{"formula": "Hf2Ni8AgHg", "sg": "Pmn21", "case": "2 + 2 superlattice", "xc": "r²SCAN", "mean distance from Ag to its 16 nearest neighbours [Å]": 2.834}